First-principles data

FeCo2 intermetallic in C2/m; SevenNet-0 (machine-learned potential); volume 11.2 Å³/atom
monoclinic cobalt monogermanide; DFT-PBEsol; shortest distance from Co to its first shell of neighbours 2.351 Å; longest distance from Co to its first shell of neighbours 2.662 Å
magnesium hafnate in Pnma; HSE06@PBE; calculated smallest direct gap 6.292 eV
Ba5As3H in P63/mcm; HSE06@PBE; calculated band gap 1.10 eV